Simulation summary

ErSi on In2AsP (001) | r2SCAN with HSE06 band edges (remark: this method failed a lab check: a barrier's change between two contacts on one III–V crystal; this method failed a lab check: a barrier's change between two nitrides or other such compounds on Si or Ge; 4f levels left out) | n-type Schottky barrier -0.27 eV | p-type Schottky barrier 1.02 eV
YNi3 on 6H-SiC (000-1) | r2SCAN with HSE06 band edges (remark: this method failed its lab check) | n-type Schottky barrier 0.81 eV | p-type Schottky barrier 2.10 eV
WNi4 on β-Ga2O3 (001) | r2SCAN with HSE06 band edges (remark: this method failed its lab check) | n-type Schottky barrier 0.85 eV | p-type Schottky barrier 3.34 eV
Y3TaO7 (110)/cubic HfO2 (111) | r2SCAN+rVV10 | interface separation energy 2.99 J/m^2 | d_min (film–substrate) 2.05 Å | dipole potential step across the interface -0.36 eV